First-principles data

* amorphous In-Zn oxide (In:Zn = 5:1), O atom (neighbours In at 2.10 Å (which has 5 O), In at 2.17 Å (5 O), In at 2.27 Å (6 O), In at 2.34 Å (5 O); 2.79 Å from the defect) at an O vacancy with one H 3.6 Å away (charge 0; as H on metal; the missing O was bonded to 4 In; the metals nearest to the vacant site are In at 2.0 Å, In at 2.2 Å, In at 2.4 Å, In at 2.5 Å and In at 3.5 Å): LAK on r2SCAN geometries (remark: not checked against measurements; a learned potential made the glass; it may ionize in a larger cell; this form is never the stable one in HSE06) contact hyperfine parameter for O-17 -42.4 MHz, oxygen-17 principal hyperfine parameter A of smallest magnitude -35.0 MHz, principal ¹⁷O hyperfine coupling constant of intermediate magnitude -35.5 MHz, ¹⁷O hyperfine tensor eigenvalue of greatest magnitude -56.6 MHz
* one Co atom adsorbed on Cu(100) containing 25 at.% Co in the topmost layer: GGA-PBEsol (remark: the same calculation in r2SCAN+rVV10 missed its lab check on metal adatoms; a lower site may have been missed; the added element's arrangement is assumed) E_ads (vs. isolated atom, negative = bound) -4.362 eV
* InP, Si–vacancy complex (Si_In–V_P), charge +1, spin 1/2, about Cs symmetry: r2SCAN on HSE06 geometries total net spin on indium atoms 0.17 electrons, total net spin on phosphorus atoms 0.31 electrons, total net spin on silicon atoms 0.52 electrons
* additional Cl atom in a-W2C, in one cell, at the highest saddle of the easiest endless path, with nearby atoms W 2.38, W 2.39, W 2.41, W 2.43, C 2.55, C 2.55, C 2.60, W 2.82 Å away, without zero-point energy: PBEsol on rescaled r2SCAN geometries (remark: not checked against measurements; for H in metallic glasses such barriers are mostly above the measured ones; a learned potential made the glass) activation energy for permeation per atom relative to Cl2 gas 4.89 eV
* a single Mg adatom on Rh(110): GGA-PBEsol nearest-neighbour distance to Rh at the saddle point for the most facile hop 2.49 angstrom, Δz from the clean surface's topmost atom, at the saddle point of the hop with the lowest activation energy 1.44 angstrom, net atomic charge from Bader analysis at the saddle of the easiest hop 1.29 e, unsigned Hirshfeld spin moment of the adatom in the transition state for the easiest hop 0.00 μB
* an extra Ir atom in amorphous Y2Si2O7, charge 0, mean over cells: r²SCAN (remark: a learned potential made the glass) Bader charge of iridium (Ir) at the saddle point of the diffusion hop -0.09 e, total magnetization at the diffusion saddle point 1 μB, NN distance of Ir (migration transition state, TS) 2.04 angstrom, strain energy of the amorphous host at the migration saddle point 2.31 eV
* SiO2-on-silicon system with (001) substrate orientation, Si atom (bonded to 1 S at 2.18 Å and 3 Si at 2.33 to 2.41 Å; bonded to the added S; 0.8 Å into the Si from the interface) at a Si dangling bond (backed by three Si, a model of the Pb1 centre) with added S (charge +1; at the interface) in a stack: PBEsol ΔSCF on HSE06 geometries (remark: atoms' shifts narrowly missed their lab check; one small model of the interface; the frozen core made Si's shifts 12% too large in test molecules) silicon 2p core-electron binding energy relative to its average inside the Si with the defect absent 0.72 eV, initial-state part of ΔEB(Si 2p) w.r.t. the mean EB of interior sites in the Si with the defect absent 0.62 eV, core-hole relaxation contribution to the Si 2p photoelectron binding-energy shift, with zero at the mean line inside the defect-free silicon 0.10 eV
* H interstitial close to the Si(001)/Si2N2O interface, 1.0 Å into the Si from interface 1, bonded to 1 Si at charge +1, bonded to 1 Si at charge -1, Fermi level at the VBM of Si, against H2 molecules: HSE (remark: one site in one model; includes a wider rearrangement of the stack; not checked against measurements) defect formation energy in charge state +1 -1.97 eV
* BN (space group F-43m), C on N's site next to O on N's site, charge +1, spin 1/2, about C1 symmetry, nucleus: O with 4 B at 1.61 to 1.67 Å, part of the defect, 2.58 Å from the atom with the most spin: DD-PBE0 on HSE06 geometries a_iso(¹⁷O) 0.92 MHz, uniaxial hyperfine constant b of the oxygen-17 nucleus (A∥ = a + 2b) -0.38 MHz, quadrupolar coupling constant χ of oxygen-17 0.89 MHz, integrated spin magnetization in the atom's Voronoi volume 0.001 electrons
* α-cristobalite SiO2(101) with 4.9 single silanols per nm², band of the Si-O stretch of O bonded to Hf and Si (mixed with the Hf-O stretch of O bonded to Hf and Si; one mode per cell) at the reacting site before the step O-HfCl2(OH)* + H2O → O-HfCl(OH)2* + HCl (earlier: HfCl4 binds at O-H and loses Cl as HCl, then H2O replaces the grafted group's Cl with OH, releasing HCl), 1.6 nm² cell: r2SCAN+rVV10 (remark: not checked against measurements) out-of-plane IR intensity per cell 160 km/mol
* gaseous MgCp(NEt2), name: (cyclopentadienyl)(diethylamido)magnesium: ωB97M-V without VV10//ωB97X-D3(BJ) permanent electric dipole moment 0.50 D
* Re(0001) (clean surface), ordered monolayer of the thiol C4H10S (R-SH → RS* + ½ H2, R = butyl), 5.08 molecules per nm², 1 per cell: optB88-vdW on rev-vdW-DF2 geometries (remark: this kind of calculation missed its lab check; such changes were mostly too negative; noisy by about 0.05 eV) work function difference (coated minus uncoated) -1.53 eV
* PtAl2 (space group No. 225), free-standing 2.29 nm thick (110) film, 11 atomic layers: PBEsol on rescaled r2SCAN geometries (remark: this method missed its lab check on elements' work functions) workfunction ϕ 4.58 eV
* rearranged form of amorphous Si3N4 with NH2 and NH, one impact of a neutral 25 eV Ne atom, incident along the normal, aimed at a point 0.1 Å from the highest Si atom, on a line that passes 0.60 Å from H 0.7 Å above the top and 0.66 Å from N at the top, slab at 0 K, at the moment of the greatest force on the projectile: PBEsol on r2SCAN geometries (remark: not checked against measurements; one trajectory, not a mean; a learned potential made the glass) E_pot relative to the resting slab plus the isolated projectile 8.16 eV
* CuAu-type In0.5Ga0.5As, Pd atom occupying a Ga lattice site (Pd_Ga), In and Ga in alternate (001) planes (the real alloy is mostly random), charge -1, atom: As with 1 Ga at 2.42 Å, 1 Pd at 2.47 Å and 2 In at 2.62 Å, 2.5 Å from the defect: HSE06 ΔSCF on r2SCAN geometries (remark: such values missed their lab check; one k-point can split like atoms by about 0.3 eV) ΔBE(As 3d) vs. defect-free bulk -0.51 eV
* α-Al2O3, La–La complex (La_Al–La_Al), charge +1, spin 1/2, about C1 symmetry, nucleus: La with 10 O at 2.11 to 3.05 Å, part of the defect, 2.64 Å from the atom with the most spin: HSE (remark: the isotropic part lacks core polarization) eigenvalue of the ¹³⁹La hyperfine interaction tensor with the smallest absolute value -18.5 MHz, principal ¹³⁹La hyperfine coupling of second-largest magnitude -32.4 MHz, lanthanum-139 principal hyperfine constant Azz (largest in magnitude) -34.4 MHz
* reaction AlH2(Cp)* → AlH2* + (Cp)* on Al/Cu-terminated θ-CuAl2(101): rev-vdW-DF2 (remark: this method puts whole depositions too far uphill) energy change of the surface reaction, each species adsorbed on its own 0.09 eV
* amorphous In-Ga oxide (In:Ga = 1:5), O atom (bonded to 2 Ga at 1.81 to 1.82 Å), defect-free, quenched sample 8: r2SCAN with semicore states (remark: such values missed their lab check; a learned potential made the glass; the sign means little, as η is near 1) ¹⁷O quadrupole coupling constant (C_Q) -5.03 MHz
* SiO2/4H-SiC(1-100) interface, O atom (bonded to 1 C at 1.26 Å and 1 Si at 1.74 Å with an angle of 134°; bonded to the added C; 1.2 Å into the amorphous SiO2 from the interface) at interstitial C (charge 0; 1.1 Å into the amorphous SiO2 from the interface) in a stack: HSE (remark: one small model of the interface) IAO partial charge on O in the ground state -0.46 e
* O_i at the (11-22) twin boundary in WC-type TaN, most stable interstitial site, one solute atom per 0.84 nm²: r²SCAN (remark: not checked against measurements) solute segregation energy from a bulk interstitial position in TaN (negative for binding) -3.88 eV
* monoclinic ZrO2(001) hydroxylated to 7.5 bridged OH groups/nm², surface O atom (bonded to 2 Zr, and to Al of the adsorbate; 0.6 Å below the adsorbate-free surface's top heavy atom) beside the adsorbed product of the step O-H* + AlCl3 → O-AlCl2* + HCl, coverage 0.93 per nm²: HSE06 ΔSCF on r2SCAN+rVV10 geometries (remark: its lab check passed, but had no case like this; the product may have lower forms) O 1s BE (vs. E_vac of the adsorbate-free surface, one-point calibration to experiment) 535.08 eV, ΔBE(O 1s) vs. the substrate peak 0.03 eV
* gaseous ZnMe2(PH3), name: dimethyl(phosphine)zinc: binary-encounter-Bethe (BEB) theory on G0W0 levels//ωB97X-D3(BJ) (remark: this method missed its lab check) σ_max (total electron-impact ionization) 14.9 Å²
* rhombohedral BaTiO3 (space group No. 160), Bi atom occupying a Ba lattice site (Bi_Ba): HSE 300 K emission peak width (FWHM) for capture of a VBM hole by the 0 charge state 0.67 eV
* amorphous In-Ga-Zn oxide (In:Ga:Zn = 2:3:1), In atom (bonded to 6 O at 2.04 to 2.38 Å), defect-free, quenched sample 7: r2SCAN with semicore states (remark: such values missed their lab check, which had only other elements; a learned potential made the glass) ¹¹⁵In quadrupole coupling C_Q (eQV_zz/h) -122 MHz
* amorphous phase of In-Ga-Zn-O with 1:2:1 cation stoichiometry, Ga atom (bonded to 5 O at 1.85 to 2.14 Å), defect-free, quenched sample 6: r2SCAN with semicore states (remark: such values missed their lab check; a learned potential made the glass) C_Q(⁷¹Ga) 18.1 MHz
* TiN (space group No. 225), cleavage through a sheet of O on N sites in the (100) plane, 2.79 O per nm² or 1 per 4 primitive cells of the plane, neutral cell, cut between atomic planes 2.12 Å apart, with Ti and N outermost on both sides: r²SCAN rigid-body separation energy E_sep at a crack opening of 2.2 Å 3.201 J/m², rigid separation energy in the large-separation limit 3.507 J/m²
* Cl diffusion along the coincidence interface of Ir(111) with Ti-terminated TiN(111), matched at 16:13 surface cells, rotated by 13.9°, TiN strained by 0.8% and 0.8%: GGA-PBEsol (remark: the same calculation in r2SCAN missed its lab check; an idealized interface) segregation energy from the Ir lattice interior, most stable bulk site as reference (negative = stable segregation) -2.09 eV
* amorphous phase of In-Ga-Zn-O with 1:1:2 cation stoichiometry, H atom (neighbours Ga at 1.52 Å (which has 3 O), Zn at 2.08 Å (4 O); nearest O at 2.22 and 2.39 Å) at an O vacancy with one H 3.7 Å away (charge -1; as H on metal; the missing O was bonded to 2 Ga and 1 Zn; the metals nearest to the vacant site are Zn at 1.4 Å, In at 1.9 Å, Zn at 2.3 Å, Ga at 3.0 Å and Zn at 3.3 Å): LAK on r2SCAN geometries (remark: such values missed their lab check, which had only other elements; a learned potential made the glass; metals trap two of the electrons, and in HSE06 such forms are almost never as stable as charge +1) ²H quadrupole coupling constant C_Q 0.091 MHz, electric field gradient asymmetry parameter 0.20
* a 4-layer stack of GaS in AbbA BccB CaaC BccB stacking, sites lettered from the bottom, anions in capitals: LDA (remark: not checked against measurements) valence band edge referenced to the upper vacuum level -5.797 eV, vacuum-aligned CBM (top-side vacuum reference) -4.190 eV
* bare (111)-oriented Ir, band of the antisymmetric C-H stretch of CH3 bonded to N (the 3rd highest in wavenumber of 3 such; 3 modes per cell) at the reacting site after the step Hf(NMe2)4 → Hf(NMe2)3* + NMe2*, 1.0 nm² cell: r2SCAN+rVV10 (remark: such values missed their lab check in r2SCAN+rVV10; the product may have lower forms) harmonic vibrational frequency of the band's lowest mode 2947 cm^-1, harmonic frequency ω of the band's highest-frequency mode 2981 cm^-1
* HfCpCl3 adsorbed on Si-terminated HfSi(210) (axes b < c < a): optB88-vdW//rev-vdW-DF2 (remark: the same calculation in rev-vdW-DF2 missed its lab check on binding energies) harmonic ΔG_ads at 200 °C, 10 Pa -0.88 eV, harmonic ΔG_ads at 300 °C, 10 Pa -0.57 eV, harmonic ΔG_ads at 400 °C, 10 Pa -0.27 eV
* YAl3N4 (space group Cm), Ce on Al's site, an ordered alloy, on the 2a site with 4 N neighbours at a mean 1.96 Å: r2SCAN with HSE06 band edges (remark: less sure for a partly filled d or f shell; the host's gap may be too narrow; not checked against measurements) (1+/0) charge transition level above the VBM 1.96 eV, donor ionization energy (1+/0) 1.75 eV